DFT results

DFT-r2SCAN gives orthorhombic AsHf₃N (space group Cmcm, no. 63) a colour CIELAB (L*) of 77, a colour CIELAB (a*) of 0.00, a colour CIELAB (b*) of 4 and a colour CIELAB (C*) of 4.

DFT-r2SCAN gives MoGeAs (space group C2/m) a colour CIELAB (L*) of 74, a colour CIELAB (a*) of 0.00, a colour CIELAB (b*) of -2 and a colour CIELAB (C*) of 2.

DFT-r2SCAN gives SrMnFeP2 (space group I-4m2) a colour CIELAB (L*) of 70, a colour CIELAB (a*) of -1, a colour CIELAB (b*) of 7 and a colour CIELAB (C*) of 7.

DFT-r2SCAN predicts that orthorhombic Co-Ni compound Co₄Ni₃ (space group Immm, no. 71) has a colour CIELAB (L*) of 83, a colour CIELAB (a*) of 2, a colour CIELAB (b*) of -3 and a colour CIELAB (C*) of 3.